First-principles data

When a C dangling bond (backed by three Si, a C adatom over a second-layer C) near the interface of nitrided SiO2 on the polar faces of 4H-SiC (0.4 Å into the amorphous SiO2 from interface 1, the Si face, (0001), of 4H-SiC against nitrided SiO2) is calculated with r²SCAN (remark: one site in one model; one charge is only metastable; the same calculation in HSE06 missed its lab check), the thermodynamic charge-state transition energy (0/-1) measured from the valence band top of 4H-SiC is 2.77 eV.